Simulation summary

- monoclinic hafnium oxide [P2₁/c, #14], C–Sn defect pair (C_{O}–Sn_{Hf}), charge -1, spin 1/2, on the O site with 4 Hf at a mean 2.20 Å, about C1 symmetry, nucleus: Sn with 5 O at 2.05 to 2.34 Å and 1 C at 2.06 Å, part of the defect, 2.06 Å from the atom with the most spin: PBEsol on HSE06 geometries (remark: this charge is never the stable one) spin density integrated over the atom's Voronoi cell -0.005 electrons
- zinc-blende GaAs [F-43m], interstitial Fe, charge +1, spin 3/2, about C3v symmetry, nucleus: Fe with 4 Ga at 2.56 to 2.62 Å and 6 As at 2.78 to 2.89 Å, part of the defect and with the most spin: HSE06 spin density integrated over the atom's Voronoi cell 2.900 electrons, l = 0 projected spin population in the atom's PAW sphere 0.017 electrons, PAW-sphere p spin population of the atom 0.014 electrons, atomic d spin population ρd (PAW sphere) 2.796 electrons
- germanium-I, Sb–vacancy defect pair (Sb_{Ge}–Va_{Ge}), at the measured lattice, charge 0, spin 1/2, about Cs symmetry, nucleus: Ge with 3 Ge at 2.47 Å, with the most spin: PBEsol on HSE06 geometries (remark: another electronic state than HSE06's) spin density integrated over the atom's Voronoi cell 0.019 electrons
- 4H-SiC [P63mc], Cl on C's site next to vanadium (V, which isn't a vacancy) on Si's site, 4H polytype, charge +1, spin 3/2, on the quasi-cubic site of C and the quasi-cubic site of Si, about Cs symmetry, nucleus: Si with 4 C at 1.88 to 1.90 Å, 5.62 Å from the atom with the most spin: PBEsol on HSE06 geometries spin density integrated over the atom's Voronoi cell 0.019 electrons
- ordered Hf₀.₅Zr₀.₅O₂ [Pc, #7], substitutional W impurity at the Hf site (W_{Hf}), polar orthorhombic phase, Hf and Zr in alternate (001) planes, charge -1, spin 3/2, about C1 symmetry, nucleus: Zr with 7 O at 2.05 to 2.29 Å, 3.42 Å from the atom with the most spin: HSE06 spin density integrated over the atom's Voronoi cell 0.013 electrons, l = 0 projected spin population in the atom's PAW sphere 0.003 electrons, atomic d spin population ρd (PAW sphere) 0.010 electrons
- hexagonal La2O3 [P-3m1], F on O's site next to Ge on La's site, charge +1, spin 1/2, on the O site with 6 La at a mean 2.73 Å, about Cs symmetry, nucleus: La with 6 O at 2.33 to 2.69 Å and 1 F at 2.69 Å, 3.97 Å from the atom with the most spin, mean of 2 alike: DD-PBE0 on HSE06 geometries (remark: this charge is never the stable one) spin density integrated over the atom's Voronoi cell 0.005 electrons
- zircon-type hafnium silicate, F–La defect pair (F_{O}–La_{Hf}), charge -1, spin 1/2, about Cs symmetry, nucleus: Hf with 7 O at 2.07 to 2.22 Å and 1 F at 2.37 Å, 3.31 Å from the atom with the most spin: r2SCAN on HSE06 geometries (remark: this charge is never the stable one) spin density integrated over the atom's Voronoi cell 0.018 electrons
- cubic diamond (carbon), substitutional Co (Co_{C}), charge -2, spin 3/2, about Td symmetry, nucleus: C with 4 C at 1.52 to 1.54 Å, 5.06 Å from the atom with the most spin, mean of 12 alike: r2SCAN on HSE06 geometries spin density integrated over the atom's Voronoi cell 0.004 electrons
- diamond cubic silicon [Fd3̄m, #227], Te–Te defect pair (Te_{Si}–Te_{Si}), charge +1, spin 1/2, about C3v symmetry, nucleus: Te with 3 Si at 2.57 Å, part of the defect, 4.18 Å from the atom with the most spin: PBEsol on HSE06 geometries (remark: probably depends on the cell's size) spin density integrated over the atom's Voronoi cell 0.015 electrons
- monoclinic zirconia [P2₁/c, #14], substitutional Ag impurity at the Zr site (Ag_{Zr}), charge -2, spin 1/2, about C1 symmetry, nucleus: Zr with 7 O at 1.99 to 2.28 Å, 3.71 Å from the atom with the most spin: r2SCAN on HSE06 geometries spin density integrated over the atom's Voronoi cell 0.005 electrons
- α-alumina [R3̄c, #167], Y–Zr defect pair (Y_{Al}–Zr_{Al}), charge -1, spin 1, about C1 symmetry, nucleus: Zr with 6 O at 2.09 to 2.22 Å, part of the defect and with the most spin: PBEsol on HSE06 geometries spin density integrated over the atom's Voronoi cell 1.016 electrons
- cubic Y2O3 [Ia-3], Al on Y's site next to interstitial H, charge +2, spin 1/2, on the Y site with 6 O at a mean 2.28 Å, about C1 symmetry, nucleus: Y with 6 O at 2.23 to 2.37 Å, 2.25 Å from the atom with the most spin: r2SCAN on HSE06 geometries spin density integrated over the atom's Voronoi cell -0.013 electrons
- tetragonal rutile tin dioxide, Al–Nb defect pair (Al_{Sn}–Nb_{Sn}), charge +1, spin 1/2, about Cs symmetry, nucleus: Sn with 6 O at 2.05 to 2.10 Å, 4.63 Å from the atom with the most spin, mean of 2 alike: PBEsol on HSE06 geometries spin density integrated over the atom's Voronoi cell -0.001 electrons
- zinc-blende InP [F-43m], Mg on In's site next to P on In's site, charge 0, spin 1/2, about C1 symmetry, nucleus: In with 4 P at 2.54 to 2.61 Å, 6.46 Å from the atom with the most spin: HSE06 spin density integrated over the atom's Voronoi cell 0.019 electrons, l = 0 projected spin population in the atom's PAW sphere 0.005 electrons, PAW-sphere p spin population of the atom 0.009 electrons, atomic d spin population ρd (PAW sphere) 0.003 electrons
- zincblende gallium phosphide [F4̄3m, #216], Cd–O defect pair (Cd_{Ga}–O_{P}), charge -1, spin 1/2, about C3v symmetry, nucleus: Ga with 1 O at 2.05 Å and 3 P at 2.38 to 2.40 Å, with the most spin, mean of 3 alike: PBEsol on HSE06 geometries (remark: this charge is never the stable one; probably depends on the cell's size) spin density integrated over the atom's Voronoi cell 0.092 electrons
- beta-silicon nitride [P6₃/m, #176], substitutional vanadium impurity at the Si site, charge 0, spin 1/2, about Cs symmetry, nucleus: Si with 4 N at 1.72 to 1.74 Å, 3.05 Å from the atom with the most spin, mean of 2 alike: HSE06 spin density integrated over the atom's Voronoi cell 0.005 electrons, l = 0 projected spin population in the atom's PAW sphere 0.002 electrons, PAW-sphere p spin population of the atom 0.002 electrons, atomic d spin population ρd (PAW sphere) 0.001 electrons